DFT results

cubic pyrochlore Sc2Ge2O7, (100)-oriented surface; DFT-r2SCAN; surface energy: 2.1 J/m²
Ba4InI3 in P2/c, (20-1) surface; r2SCAN+rVV10; surface energy: 0.4 J/m²